Relaxed structures from a DFT study of MgCp2 adsorbed on bare Cu2O(111)

They can include metastable forms and reference structures, such as a clean host or a free molecule. Learned potentials proposed many of the starting structures, and made any amorphous part.

A slab (C10Cu64H10MgO32), relaxed in r2SCAN+rVV10 with the first 48 atoms held:
117
Lattice="11.9648 0 0 -5.9824 10.3618 0 0 0 30" pbc="T T F"
O 3.5 1.739 5
O 9.482 1.739 5
O 0.509 6.92 5
O 6.491 6.92 5
Cu -1.04 2.603 5.627
Cu 4.942 2.603 5.627
Cu -4.031 7.784 5.627
Cu 1.951 7.784 5.627
Cu 3.378 0.077 5.687
Cu 9.361 0.077 5.687
Cu 2.124 2.662 5.716
Cu 8.107 2.662 5.716
Cu 0.387 5.258 5.687
Cu 6.369 5.258 5.687
Cu -0.867 7.843 5.716
Cu 5.116 7.843 5.716
O 0.505 3.472 6.111
O 6.487 3.472 6.111
O -2.486 8.653 6.111
O 3.496 8.653 6.111
Cu -2.011 4.684 6.224
Cu 3.971 4.684 6.224
Cu -5.002 9.865 6.224
Cu 0.98 9.865 6.224
O -0.15 0.395 7.472
O 5.833 0.395 7.472
O -3.141 5.576 7.472
O 2.841 5.576 7.472
Cu 0.05 3.676 7.914
Cu 6.032 3.676 7.914
Cu -2.941 8.857 7.914
Cu 3.041 8.857 7.914
Cu 1.334 1.229 8.211
Cu 4.325 1.218 8.158
Cu 7.316 1.229 8.211
Cu 10.307 1.218 8.158
Cu -1.658 6.41 8.211
Cu 1.334 6.399 8.158
Cu 4.325 6.41 8.211
Cu 7.316 6.399 8.158
Cu 2.772 3.872 8.253
Cu 8.754 3.872 8.253
Cu -0.219 9.053 8.253
Cu 5.763 9.053 8.253
O 2.842 2.11 8.836
O 8.824 2.11 8.836
O -0.149 7.291 8.836
O 5.833 7.291 8.836
O -0.365 3.727 9.729
O 5.817 3.993 9.739
O -3.176 8.969 9.759
O 2.798 8.994 9.762
Cu 4.218 4.711 10.343
Cu 1.3 9.95 10.302
Cu -0.268 2.02 10.44
Cu 5.819 2.267 10.424
Cu 1.139 4.569 10.404
Cu 2.717 7.241 10.369
Cu -1.701 9.936 10.355
Cu -1.768 4.65 10.517
Cu 7.321 4.776 10.512
Cu -3.134 7.271 10.543
Cu 4.295 9.832 10.479
Cu -4.652 9.859 10.469
Cu 8.644 1.972 10.644
Cu 2.947 2.131 10.656
Cu -0.11 7.113 10.66
Cu 5.92 7.409 10.66
O 5.781 0.501 10.952
O 2.633 5.481 10.962
O 11.776 0.324 11.177
O -3.161 5.571 11.314
O 8.499 1.854 12.472
O 3.038 2.197 12.487
O -0.014 6.916 12.494
O 6.002 7.585 12.495
Cu 0.139 9.867 12.527
Cu 10.12 2.735 12.638
Cu 3.527 5.861 12.576
Cu 1.326 2.822 12.687
Cu -4.311 8.367 12.742
Cu 3.161 0.376 12.778
Cu 7.141 3.073 12.763
Cu 4.435 3.343 12.846
Cu -0.237 5.126 12.836
Cu 8.576 0.068 12.916
Cu 5.907 5.809 12.938
Cu -1.423 8.047 12.862
Cu -0.04 0.426 13.042
Cu 1.468 7.874 13.022
Cu 4.321 8.173 12.959
Cu -2.947 5.18 13.164
O -0.276 3.379 13.4
O -2.79 9.06 13.438
O 5.892 4.131 13.553
O 2.826 8.827 13.722
H -5.51 9.723 14.51
H -3.088 6.973 14.793
C 0.165 0.287 15.045
Mg -0.711 2.651 15.126
H 7.563 4.618 15.08
C -2.648 6.027 15.093
C 8.626 4.778 15.22
H 2.167 1.252 15.341
C 1.154 1.111 15.69
C -1.391 5.901 15.732
H 4.067 10.108 15.683
H -0.641 6.676 15.804
C 10.952 0.309 15.878
C 9.46 3.907 15.982
C -1.323 4.631 16.316
H 9.106 2.995 16.448
C 0.583 1.651 16.841
C 11.208 1.149 16.96
H -0.537 4.3 16.989
H 1.076 2.306 17.545
H 10.521 1.381 17.762

A slab (C10Cu64H10MgO32), relaxed in r2SCAN+rVV10 with the first 48 atoms held:
117
Lattice="11.9648 0 0 -5.9824 10.3618 0 0 0 30" pbc="T T F"
O 3.5 1.739 5
O 9.482 1.739 5
O 0.509 6.92 5
O 6.491 6.92 5
Cu -1.04 2.603 5.627
Cu 4.942 2.603 5.627
Cu -4.031 7.784 5.627
Cu 1.951 7.784 5.627
Cu 3.378 0.077 5.687
Cu 9.361 0.077 5.687
Cu 2.124 2.662 5.716
Cu 8.107 2.662 5.716
Cu 0.387 5.258 5.687
Cu 6.369 5.258 5.687
Cu -0.867 7.843 5.716
Cu 5.116 7.843 5.716
O 0.505 3.472 6.111
O 6.487 3.472 6.111
O -2.486 8.653 6.111
O 3.496 8.653 6.111
Cu -2.011 4.684 6.224
Cu 3.971 4.684 6.224
Cu -5.002 9.865 6.224
Cu 0.98 9.865 6.224
O -0.15 0.395 7.472
O 5.833 0.395 7.472
O -3.141 5.576 7.472
O 2.841 5.576 7.472
Cu 0.05 3.676 7.914
Cu 6.032 3.676 7.914
Cu -2.941 8.857 7.914
Cu 3.041 8.857 7.914
Cu 1.334 1.229 8.211
Cu 4.325 1.218 8.158
Cu 7.316 1.229 8.211
Cu 10.307 1.218 8.158
Cu -1.658 6.41 8.211
Cu 1.334 6.399 8.158
Cu 4.325 6.41 8.211
Cu 7.316 6.399 8.158
Cu 2.772 3.872 8.253
Cu 8.754 3.872 8.253
Cu -0.219 9.053 8.253
Cu 5.763 9.053 8.253
O 2.842 2.11 8.836
O 8.824 2.11 8.836
O -0.149 7.291 8.836
O 5.833 7.291 8.836
O 2.628 8.91 9.729
O -3.153 9.176 9.739
O -0.192 3.816 9.762
O 5.797 3.792 9.758
Cu -1.691 4.771 10.302
Cu -4.753 9.895 10.343
Cu -0.272 2.064 10.369
Cu 7.274 4.757 10.356
Cu 2.724 7.203 10.44
Cu -3.152 7.45 10.424
Cu 4.133 9.754 10.403
Cu 5.84 2.095 10.543
Cu 1.305 4.654 10.481
Cu 4.321 4.682 10.47
Cu 1.225 9.834 10.517
Cu -1.65 9.96 10.512
Cu -0.327 7.155 10.645
Cu 8.866 1.938 10.66
Cu 2.929 2.23 10.66
Cu 5.942 7.317 10.656
O 11.61 0.304 10.961
O -3.192 5.684 10.952
O 2.803 5.508 11.181
O 5.815 0.395 11.314
O 8.963 1.747 12.495
O 3.012 2.408 12.495
Cu 9.12 4.694 12.53
O -0.469 7.039 12.473
O 6.034 7.389 12.486
Cu 0.538 0.684 12.576
Cu 1.149 7.923 12.636
Cu 4.662 3.194 12.742
Cu 4.321 8.013 12.683
Cu 6.152 5.567 12.776
Cu -1.826 8.258 12.767
Cu -4.533 8.532 12.848
Cu 2.758 10.32 12.833
Cu 2.919 0.632 12.938
Cu 7.552 2.878 12.858
Cu -0.392 5.254 12.92
Cu -1.518 2.702 13.025
Cu 1.332 2.996 12.963
Cu 2.962 5.616 13.045
Cu 6.027 0.006 13.165
O 6.183 3.889 13.434
O 2.719 8.572 13.393
O -3.074 9.317 13.556
O -0.16 3.651 13.728
H 3.466 4.557 14.52
H 5.915 1.826 14.791
C 6.346 0.877 15.095
C 3.168 5.489 15.05
Mg 2.293 7.857 15.124
H -1.4 9.843 15.079
C -0.335 9.994 15.214
H 5.177 6.448 15.325
C 7.601 0.742 15.734
H 1.089 4.964 15.707
C 4.165 6.313 15.682
H 8.356 1.511 15.81
C 1.997 5.524 15.89
C 0.493 9.114 15.974
C 1.677 9.829 16.313
H 0.134 8.201 16.435
C 3.605 6.866 16.832
C 2.263 6.371 16.965
H 2.459 9.492 16.988
H 4.105 7.526 17.527
H 1.583 6.613 17.769

A slab (C10Cu64H10MgO32), relaxed in r2SCAN+rVV10 with the first 48 atoms held:
117
Lattice="11.9648 0 0 -5.9824 10.3618 0 0 0 30" pbc="T T F"
O 3.5 1.739 5
O 9.482 1.739 5
O 0.509 6.92 5
O 6.491 6.92 5
Cu -1.04 2.603 5.627
Cu 4.942 2.603 5.627
Cu -4.031 7.784 5.627
Cu 1.951 7.784 5.627
Cu 3.378 0.077 5.687
Cu 9.361 0.077 5.687
Cu 2.124 2.662 5.716
Cu 8.107 2.662 5.716
Cu 0.387 5.258 5.687
Cu 6.369 5.258 5.687
Cu -0.867 7.843 5.716
Cu 5.116 7.843 5.716
O 0.505 3.472 6.111
O 6.487 3.472 6.111
O -2.486 8.653 6.111
O 3.496 8.653 6.111
Cu -2.011 4.684 6.224
Cu 3.971 4.684 6.224
Cu -5.002 9.865 6.224
Cu 0.98 9.865 6.224
O -0.15 0.395 7.472
O 5.833 0.395 7.472
O -3.141 5.576 7.472
O 2.841 5.576 7.472
Cu 0.05 3.676 7.914
Cu 6.032 3.676 7.914
Cu -2.941 8.857 7.914
Cu 3.041 8.857 7.914
Cu 1.334 1.229 8.211
Cu 4.325 1.218 8.158
Cu 7.316 1.229 8.211
Cu 10.307 1.218 8.158
Cu -1.658 6.41 8.211
Cu 1.334 6.399 8.158
Cu 4.325 6.41 8.211
Cu 7.316 6.399 8.158
Cu 2.772 3.872 8.253
Cu 8.754 3.872 8.253
Cu -0.219 9.053 8.253
Cu 5.763 9.053 8.253
O 2.842 2.11 8.836
O 8.824 2.11 8.836
O -0.149 7.291 8.836
O 5.833 7.291 8.836
O 5.677 3.822 9.739
O -0.274 4.005 9.72
O 2.84 8.881 9.764
O -3.273 8.985 9.752
Cu -1.701 9.827 10.287
Cu 4.276 9.918 10.329
Cu 5.786 2.07 10.354
Cu -0.276 2.288 10.408
Cu -1.792 4.786 10.435
Cu 1.359 9.769 10.433
Cu -4.732 9.954 10.365
Cu 4.194 4.647 10.524
Cu 7.187 4.654 10.457
Cu 1.231 4.76 10.509
Cu 2.796 7.188 10.534
Cu -3.28 7.28 10.489
Cu -0.237 7.456 10.648
Cu 8.716 1.951 10.65
Cu 2.6 2.092 10.655
Cu 5.819 7.104 10.657
O 5.821 0.31 10.949
O -0.24 0.536 10.953
O 8.661 5.554 11.181
O 2.73 5.497 11.311
Cu 4.789 0.487 12.526
O 8.677 1.823 12.48
O 2.322 2.096 12.483
O 5.87 6.916 12.492
O -0.337 7.622 12.475
Cu -0.386 5.777 12.629
Cu 5.62 9.924 12.56
Cu 10.074 2.992 12.694
Cu 5.724 5.095 12.735
Cu 8.968 0.042 12.844
Cu 7.04 2.628 12.771
Cu 0.887 3.187 12.826
Cu 1.396 8.192 12.775
Cu 4.005 2.755 12.859
Cu 4.381 7.892 12.931
Cu -1.926 8.445 12.914
Cu 2.404 0.336 13.017
Cu 8.688 5.378 13.045
Cu 7.22 8.079 12.958
Cu 2.294 5.505 13.163
O 5.567 3.432 13.432
O -0.602 4.097 13.399
O 2.941 8.749 13.552
O -3.431 9.046 13.72
H 7.51 5.483 14.518
H 3.917 4.687 14.796
C 8.465 5.275 15.048
Mg -1.009 4.841 15.124
C 2.881 4.8 15.099
H 2.572 7.028 15.067
C 2.162 6.034 15.207
H 8.284 3.058 15.335
C 2.128 3.793 15.747
C 8.677 4.002 15.687
H -2.909 7.34 15.694
H 2.408 2.752 15.832
C -2.88 6.275 15.882
C 0.983 5.773 15.969
C 1 4.393 16.32
H 0.377 6.55 16.422
C 9.439 4.215 16.835
H 0.313 3.896 17
C -2.279 5.624 16.959
H 9.758 3.454 17.533
H -1.728 6.095 17.76

A slab (C10Cu64H10MgO32), relaxed in r2SCAN+rVV10 with the first 48 atoms held:
117
Lattice="11.9648 0 0 -5.9824 10.3618 0 0 0 30" pbc="T T F"
O 3.5 1.739 5
O 9.482 1.739 5
O 0.509 6.92 5
O 6.491 6.92 5
Cu -1.04 2.603 5.627
Cu 4.942 2.603 5.627
Cu -4.031 7.784 5.627
Cu 1.951 7.784 5.627
Cu 3.378 0.077 5.687
Cu 9.361 0.077 5.687
Cu 2.124 2.662 5.716
Cu 8.107 2.662 5.716
Cu 0.387 5.258 5.687
Cu 6.369 5.258 5.687
Cu -0.867 7.843 5.716
Cu 5.116 7.843 5.716
O 0.505 3.472 6.111
O 6.487 3.472 6.111
O -2.486 8.653 6.111
O 3.496 8.653 6.111
Cu -2.011 4.684 6.224
Cu 3.971 4.684 6.224
Cu -5.002 9.865 6.224
Cu 0.98 9.865 6.224
O -0.15 0.395 7.472
O 5.833 0.395 7.472
O -3.141 5.576 7.472
O 2.841 5.576 7.472
Cu 0.05 3.676 7.914
Cu 6.032 3.676 7.914
Cu -2.941 8.857 7.914
Cu 3.041 8.857 7.914
Cu 1.334 1.229 8.211
Cu 4.325 1.218 8.158
Cu 7.316 1.229 8.211
Cu 10.307 1.218 8.158
Cu -1.658 6.41 8.211
Cu 1.334 6.399 8.158
Cu 4.325 6.41 8.211
Cu 7.316 6.399 8.158
Cu 2.772 3.872 8.253
Cu 8.754 3.872 8.253
Cu -0.219 9.053 8.253
Cu 5.763 9.053 8.253
O 2.842 2.11 8.836
O 8.824 2.11 8.836
O -0.149 7.291 8.836
O 5.833 7.291 8.836
O 5.691 3.809 9.732
O -0.272 3.878 9.724
O 2.714 8.932 9.737
O -3.191 8.94 9.756
Cu -4.691 9.896 10.309
Cu 1.255 9.946 10.293
Cu -0.269 2.155 10.428
Cu 1.218 4.731 10.419
Cu -1.74 4.751 10.425
Cu -1.702 9.832 10.431
Cu 4.208 9.834 10.372
Cu 5.725 2.087 10.466
Cu 7.218 4.62 10.455
Cu 4.196 4.658 10.47
Cu -3.152 7.218 10.475
Cu 2.707 7.228 10.467
Cu 2.67 1.946 10.651
Cu 8.752 1.938 10.653
Cu 5.824 7.142 10.658
Cu -0.466 7.53 10.732
O 11.699 0.386 10.933
O 5.74 0.364 11.145
O 2.7 5.521 11.192
O 8.71 5.492 11.174
Cu -0.252 5.631 12.168
Cu 0.177 9.3 12.339
O 2.502 1.813 12.479
O 8.726 1.801 12.48
O 5.849 6.996 12.497
Cu 6.021 9.752 12.502
Cu 4.1 2.718 12.702
Cu 7.142 2.728 12.677
Cu 1.036 2.898 12.727
Cu 5.715 5.168 12.685
Cu 10.188 2.89 12.755
Cu 4.302 7.924 12.836
Cu 2.719 10.348 12.783
Cu -3.39 10.354 12.761
Cu -4.529 7.846 12.859
Cu 8.574 5.179 13.04
Cu 2.839 5.245 13.063
Cu -1.514 7.675 13.099
O 5.621 3.471 13.29
O -0.37 3.928 13.265
O -3.015 8.685 13.333
Cu 1.364 7.627 13.476
O 2.813 8.696 13.486
O -0.14 6.666 13.83
H 4.207 4.802 14.8
H 7.182 5.198 14.808
Mg -0.306 5.019 14.871
C 3.16 5.026 15.018
C 8.246 5.037 15
H 8.308 2.799 15.201
H 2.394 2.932 15.275
C 8.738 3.758 15.455
C 2.289 3.986 15.498
C -2.914 6.039 15.647
H -3.066 7.108 15.573
H 3.235 7.202 15.59
C 2.75 6.241 15.689
C -2.155 3.972 16.302
C 1.374 4.553 16.385
C -1.961 5.397 16.432
C 1.665 5.959 16.494
H -1.6 3.202 16.822
H 0.68 3.998 17.007
H -1.275 5.888 17.112
H 1.136 6.669 17.114

A slab (C10Cu64H10MgO32), relaxed in r2SCAN+rVV10 with the first 48 atoms held:
117
Lattice="11.9648 0 0 -5.9824 10.3618 0 0 0 30" pbc="T T F"
O 3.5 1.739 5
O 9.482 1.739 5
O 0.509 6.92 5
O 6.491 6.92 5
Cu -1.04 2.603 5.627
Cu 4.942 2.603 5.627
Cu -4.031 7.784 5.627
Cu 1.951 7.784 5.627
Cu 3.378 0.077 5.687
Cu 9.361 0.077 5.687
Cu 2.124 2.662 5.716
Cu 8.107 2.662 5.716
Cu 0.387 5.258 5.687
Cu 6.369 5.258 5.687
Cu -0.867 7.843 5.716
Cu 5.116 7.843 5.716
O 0.505 3.472 6.111
O 6.487 3.472 6.111
O -2.486 8.653 6.111
O 3.496 8.653 6.111
Cu -2.011 4.684 6.224
Cu 3.971 4.684 6.224
Cu -5.002 9.865 6.224
Cu 0.98 9.865 6.224
O -0.15 0.395 7.472
O 5.833 0.395 7.472
O -3.141 5.576 7.472
O 2.841 5.576 7.472
Cu 0.05 3.676 7.914
Cu 6.032 3.676 7.914
Cu -2.941 8.857 7.914
Cu 3.041 8.857 7.914
Cu 1.334 1.229 8.211
Cu 4.325 1.218 8.158
Cu 7.316 1.229 8.211
Cu 10.307 1.218 8.158
Cu -1.658 6.41 8.211
Cu 1.334 6.399 8.158
Cu 4.325 6.41 8.211
Cu 7.316 6.399 8.158
Cu 2.772 3.872 8.253
Cu 8.754 3.872 8.253
Cu -0.219 9.053 8.253
Cu 5.763 9.053 8.253
O 2.842 2.11 8.836
O 8.824 2.11 8.836
O -0.149 7.291 8.836
O 5.833 7.291 8.836
O 5.745 3.912 9.738
O 2.783 9.117 9.74
O -0.26 3.651 9.753
O -3.246 8.902 9.753
Cu 1.213 4.654 10.294
Cu 4.232 4.794 10.344
Cu -1.754 9.851 10.321
Cu 5.729 2.193 10.419
Cu -3.207 7.181 10.444
Cu 2.76 7.386 10.409
Cu 1.27 9.987 10.367
Cu -0.196 1.942 10.521
Cu -1.712 4.55 10.501
Cu 7.268 4.678 10.482
Cu -4.715 9.729 10.527
Cu 4.296 9.859 10.54
Cu -0.121 7.045 10.647
Cu 5.643 7.199 10.645
Cu 2.848 1.852 10.657
Cu 8.722 2.091 10.662
O 2.677 5.623 10.939
O 5.691 0.438 10.969
O 8.791 5.484 11.192
O 11.804 0.242 11.312
Cu 2.699 4.457 12.428
O 2.928 1.488 12.475
O 8.601 2.111 12.495
O -0.033 6.764 12.468
O 5.521 7.142 12.471
Cu -0.334 9.735 12.52
Cu 7.225 7.893 12.596
Cu 10.317 2.769 12.715
Cu 3.999 8.15 12.746
Cu 8.484 0.299 12.81
Cu 7.015 2.994 12.81
Cu 0.08 4.961 12.811
Cu 5.485 5.341 12.847
Cu 1.413 2.458 12.9
Cu -1.581 7.652 12.888
Cu 1.266 7.972 12.918
Cu -3.019 10.068 12.918
Cu 4.245 2.668 12.961
Cu 8.57 5.35 13.05
Cu 5.993 10.239 13.163
O -0.081 3.295 13.46
O -3.158 8.339 13.518
O 2.592 9.006 13.513
O 5.552 3.707 13.604
H 9.001 4.145 14.5
H -0.169 1.561 14.9
C 8.782 5.089 15.039
H 4.415 9.605 14.954
Mg -3.862 7.518 15.12
C 5.477 9.714 15.147
C 0.227 0.584 15.154
H -1.098 5.868 15.335
H 6.665 4.736 15.681
C -2.122 5.824 15.681
C 1.438 0.371 15.853
C 7.615 5.213 15.88
C 6.24 8.761 15.887
H 2.205 1.113 16.027
H 5.836 7.824 16.254
C -4.549 9.423 16.345
C -2.638 6.414 16.832
C 7.948 6.028 16.958
H -3.817 9.023 17.042
H -2.088 7.028 17.531
H 7.286 6.326 17.759

A slab (C10Cu64H10MgO32), relaxed in r2SCAN+rVV10 with the first 48 atoms held:
117
Lattice="11.9648 0 0 -5.9824 10.3618 0 0 0 30" pbc="T T F"
O 3.5 1.739 5
O 9.482 1.739 5
O 0.509 6.92 5
O 6.491 6.92 5
Cu -1.04 2.603 5.627
Cu 4.942 2.603 5.627
Cu -4.031 7.784 5.627
Cu 1.951 7.784 5.627
Cu 3.378 0.077 5.687
Cu 9.361 0.077 5.687
Cu 2.124 2.662 5.716
Cu 8.107 2.662 5.716
Cu 0.387 5.258 5.687
Cu 6.369 5.258 5.687
Cu -0.867 7.843 5.716
Cu 5.116 7.843 5.716
O 0.505 3.472 6.111
O 6.487 3.472 6.111
O -2.486 8.653 6.111
O 3.496 8.653 6.111
Cu -2.011 4.684 6.224
Cu 3.971 4.684 6.224
Cu -5.002 9.865 6.224
Cu 0.98 9.865 6.224
O -0.15 0.395 7.472
O 5.833 0.395 7.472
O -3.141 5.576 7.472
O 2.841 5.576 7.472
Cu 0.05 3.676 7.914
Cu 6.032 3.676 7.914
Cu -2.941 8.857 7.914
Cu 3.041 8.857 7.914
Cu 1.334 1.229 8.211
Cu 4.325 1.218 8.158
Cu 7.316 1.229 8.211
Cu 10.307 1.218 8.158
Cu -1.658 6.41 8.211
Cu 1.334 6.399 8.158
Cu 4.325 6.41 8.211
Cu 7.316 6.399 8.158
Cu 2.772 3.872 8.253
Cu 8.754 3.872 8.253
Cu -0.219 9.053 8.253
Cu 5.763 9.053 8.253
O 2.842 2.11 8.836
O 8.824 2.11 8.836
O -0.149 7.291 8.836
O 5.833 7.291 8.836
O -0.314 3.985 9.719
O -3.29 8.953 9.744
O 5.862 3.721 9.764
O 2.718 9.001 9.751
Cu 1.291 4.707 10.316
Cu 4.229 9.947 10.287
Cu 5.789 2.004 10.447
Cu -0.283 2.267 10.422
Cu 4.368 4.579 10.421
Cu 2.814 7.251 10.362
Cu -4.74 9.94 10.363
Cu 7.29 4.627 10.534
Cu -1.801 4.777 10.51
Cu -3.304 7.259 10.539
Cu -1.801 9.83 10.453
Cu 1.226 9.834 10.477
Cu 2.635 2.111 10.649
Cu 8.889 1.98 10.652
Cu 5.696 7.094 10.655
Cu -0.324 7.396 10.656
O 2.868 5.49 10.947
O -0.258 0.502 10.955
O 5.695 0.302 11.169
O 8.684 5.563 11.32
O 8.967 1.844 12.482
O 2.466 2.172 12.475
O 5.545 6.887 12.486
O -0.488 7.572 12.487
Cu 5.392 9.843 12.515
Cu 7.341 2.722 12.626
Cu 1.975 5.826 12.568
Cu 4.173 2.798 12.713
Cu -2.141 8.351 12.738
Cu 2.35 0.353 12.782
Cu -1.633 3.06 12.763
Cu 1.075 3.322 12.835
Cu 8.91 0.05 12.898
Cu 5.751 5.099 12.852
Cu -0.399 5.796 12.93
Cu 6.947 8.024 12.871
Cu 1.202 8.152 12.941
Cu 5.571 0.394 13.036
Cu 4.066 7.851 13.006
Cu 8.456 5.157 13.167
O 5.775 3.353 13.418
O -0.378 4.118 13.544
O -3.655 9.04 13.453
O 2.703 8.802 13.695
H -0.88 9.653 14.501
H -3.423 6.956 14.818
C 5.395 0.221 15.037
Mg 6.239 2.597 15.124
H -2.045 4.631 15.061
C 8.132 5.996 15.115
C 8.854 4.762 15.208
H 3.378 1.146 15.356
C 4.397 1.022 15.695
H 1.506 10.073 15.658
C 6.89 5.83 15.771
C 6.578 0.259 15.862
H 6.123 6.585 15.87
C 8.052 3.857 15.967
C 6.862 4.547 16.334
H 8.432 2.942 16.406
C 4.967 1.568 16.844
C 6.316 1.089 16.95
H 6.098 4.188 17.018
H 4.468 2.212 17.554
H 7.005 1.329 17.748

A slab (C10Cu64H10MgO32), relaxed in r2SCAN+rVV10 with the first 48 atoms held:
117
Lattice="11.9648 0 0 -5.9824 10.3618 0 0 0 30" pbc="T T F"
O 3.5 1.739 5
O 9.482 1.739 5
O 0.509 6.92 5
O 6.491 6.92 5
Cu -1.04 2.603 5.627
Cu 4.942 2.603 5.627
Cu -4.031 7.784 5.627
Cu 1.951 7.784 5.627
Cu 3.378 0.077 5.687
Cu 9.361 0.077 5.687
Cu 2.124 2.662 5.716
Cu 8.107 2.662 5.716
Cu 0.387 5.258 5.687
Cu 6.369 5.258 5.687
Cu -0.867 7.843 5.716
Cu 5.116 7.843 5.716
O 0.505 3.472 6.111
O 6.487 3.472 6.111
O -2.486 8.653 6.111
O 3.496 8.653 6.111
Cu -2.011 4.684 6.224
Cu 3.971 4.684 6.224
Cu -5.002 9.865 6.224
Cu 0.98 9.865 6.224
O -0.15 0.395 7.472
O 5.833 0.395 7.472
O -3.141 5.576 7.472
O 2.841 5.576 7.472
Cu 0.05 3.676 7.914
Cu 6.032 3.676 7.914
Cu -2.941 8.857 7.914
Cu 3.041 8.857 7.914
Cu 1.334 1.229 8.211
Cu 4.325 1.218 8.158
Cu 7.316 1.229 8.211
Cu 10.307 1.218 8.158
Cu -1.658 6.41 8.211
Cu 1.334 6.399 8.158
Cu 4.325 6.41 8.211
Cu 7.316 6.399 8.158
Cu 2.772 3.872 8.253
Cu 8.754 3.872 8.253
Cu -0.219 9.053 8.253
Cu 5.763 9.053 8.253
O 2.842 2.11 8.836
O 8.824 2.11 8.836
O -0.149 7.291 8.836
O 5.833 7.291 8.836
O -0.208 3.932 9.74
O -3.228 9.088 9.738
O 5.728 3.716 9.753
O 2.732 8.827 9.753
Cu 7.22 4.669 10.317
Cu 4.204 9.831 10.293
Cu -4.741 9.972 10.342
Cu 5.767 1.996 10.444
Cu -0.231 2.2 10.408
Cu -1.72 4.802 10.368
Cu -3.243 7.369 10.419
Cu 4.259 4.541 10.528
Cu 1.305 4.674 10.541
Cu 2.797 7.118 10.522
Cu 1.28 9.726 10.5
Cu -1.706 9.854 10.483
Cu 8.854 1.858 10.647
Cu 2.654 2.01 10.645
Cu 5.836 7.024 10.656
Cu -0.249 7.27 10.662
O 11.65 0.436 10.939
O 8.684 5.614 10.97
O 5.801 0.299 11.191
O 2.832 5.418 11.313
Cu 5.692 9.621 12.421
O 8.945 1.57 12.467
O 2.53 1.947 12.471
Cu 8.624 4.536 12.513
O 5.916 6.648 12.473
O -0.368 7.292 12.495
Cu 4.234 2.7 12.596
Cu 1.01 2.96 12.741
Cu 1.35 7.946 12.719
Cu 2.483 0.145 12.842
Cu -0.481 5.478 12.803
Cu -1.959 8.168 12.807
Cu 3.075 10.129 12.815
Cu 7.395 2.45 12.893
Cu 10.241 2.784 12.91
Cu 5.954 4.867 12.92
Cu 4.407 7.624 12.903
Cu 7.232 7.83 12.959
Cu 5.615 0.147 13.051
Cu 3.008 5.04 13.162
O 5.818 3.138 13.521
O -0.398 3.821 13.501
O 2.917 8.464 13.468
O -3.427 8.872 13.599
H 0.05 9.301 14.5
H 1.429 4.4 14.948
H 2.834 6.714 14.907
C -0.174 10.244 15.038
Mg 5.12 2.307 15.12
C 2.491 4.504 15.144
C 3.226 5.735 15.158
H 7.888 0.666 15.357
C 6.861 0.618 15.693
H -2.296 9.882 15.658
C 4.633 -0.001 15.869
C 3.248 3.546 15.882
C 4.434 5.516 15.861
H 5.202 6.255 16.041
H 2.842 2.608 16.242
C 4.424 4.204 16.348
C 6.332 1.202 16.841
C 4.953 0.812 16.953
H 5.152 3.8 17.047
H 6.873 1.817 17.547
H 4.282 1.106 17.748

A slab (C10Cu64H10MgO32), relaxed in r2SCAN+rVV10 with the first 48 atoms held:
117
Lattice="11.9648 0 0 -5.9824 10.3618 0 0 0 30" pbc="T T F"
O 3.5 1.739 5
O 9.482 1.739 5
O 0.509 6.92 5
O 6.491 6.92 5
Cu -1.04 2.603 5.627
Cu 4.942 2.603 5.627
Cu -4.031 7.784 5.627
Cu 1.951 7.784 5.627
Cu 3.378 0.077 5.687
Cu 9.361 0.077 5.687
Cu 2.124 2.662 5.716
Cu 8.107 2.662 5.716
Cu 0.387 5.258 5.687
Cu 6.369 5.258 5.687
Cu -0.867 7.843 5.716
Cu 5.116 7.843 5.716
O 0.505 3.472 6.111
O 6.487 3.472 6.111
O -2.486 8.653 6.111
O 3.496 8.653 6.111
Cu -2.011 4.684 6.224
Cu 3.971 4.684 6.224
Cu -5.002 9.865 6.224
Cu 0.98 9.865 6.224
O -0.15 0.395 7.472
O 5.833 0.395 7.472
O -3.141 5.576 7.472
O 2.841 5.576 7.472
Cu 0.05 3.676 7.914
Cu 6.032 3.676 7.914
Cu -2.941 8.857 7.914
Cu 3.041 8.857 7.914
Cu 1.334 1.229 8.211
Cu 4.325 1.218 8.158
Cu 7.316 1.229 8.211
Cu 10.307 1.218 8.158
Cu -1.658 6.41 8.211
Cu 1.334 6.399 8.158
Cu 4.325 6.41 8.211
Cu 7.316 6.399 8.158
Cu 2.772 3.872 8.253
Cu 8.754 3.872 8.253
Cu -0.219 9.053 8.253
Cu 5.763 9.053 8.253
O 2.842 2.11 8.836
O 8.824 2.11 8.836
O -0.149 7.291 8.836
O 5.833 7.291 8.836
O 5.709 3.961 9.731
O -3.3 9.029 9.742
O 2.732 9.007 9.746
O -0.173 3.676 9.759
Cu 7.306 4.711 10.317
Cu -1.767 9.944 10.281
Cu 5.716 2.243 10.419
Cu -1.635 4.589 10.422
Cu -3.195 7.286 10.364
Cu 1.262 9.954 10.377
Cu -0.221 1.978 10.508
Cu 1.267 4.615 10.458
Cu 4.203 4.755 10.469
Cu 2.7 7.289 10.479
Cu -4.785 9.84 10.521
Cu 4.206 9.862 10.518
Cu -0.296 7.17 10.649
Cu 2.891 1.976 10.65
Cu 8.681 2.166 10.663
Cu 5.622 7.341 10.655
O 5.721 0.485 10.955
O -3.108 5.537 10.972
O 2.689 5.557 11.183
O 11.687 0.305 11.3
O 2.938 1.834 12.478
O 8.532 2.274 12.494
O -0.439 7.038 12.478
O 5.414 7.426 12.486
Cu 1.326 2.725 12.633
Cu 7.89 5.743 12.577
Cu -0.68 9.938 12.559
Cu -0.259 5.227 12.688
Cu 3.814 8.3 12.735
Cu 8.392 0.45 12.777
Cu 10.234 2.872 12.842
Cu 4.294 3.025 12.849
Cu 0.982 8.152 12.834
Cu 2.848 0.037 12.886
Cu 7.062 3.307 12.915
Cu 7.089 8.069 12.899
Cu 2.447 5.238 13.031
Cu 5.525 5.668 12.991
Cu -1.968 7.918 12.975
Cu 11.643 0.492 13.179
O -0.132 3.553 13.437
O 2.36 9.126 13.425
O -3.393 8.772 13.644
O 5.572 4.01 13.662
H 3.029 6.285 14.504
H 4.288 9.764 14.808
C 2.379 5.56 15.04
H -4.963 9.813 15.029
C 10.879 0.251 15.109
Mg 0.776 3.597 15.137
C 0.342 0.276 15.218
H 0.511 6.789 15.249
C 1.144 6.002 15.636
C 10.368 1.381 15.796
H 3.891 4.079 15.767
H 9.323 1.635 15.896
C 2.938 4.566 15.92
C 0.693 1.411 16.001
H 1.671 1.561 16.443
C -0.523 2.059 16.38
C 0.938 5.269 16.802
C 2.053 4.381 16.98
H -0.615 2.882 17.082
H 0.099 5.373 17.477
H 2.179 3.692 17.803
